Tris(methylcyclopentadienyl)yttrium adsorbed on a-SiO$_{2}$ (4.1 OH/nm²) (cell footprint 1.45 nm²) was studied in ωB97M-V//r2SCAN+rVV10 (remark: not checked against measurements; one patch of a glass that a learned potential made; the slab has a lower form), where its E$_{ads}$ of the molecule (negative = bound) equals -1.54 eV.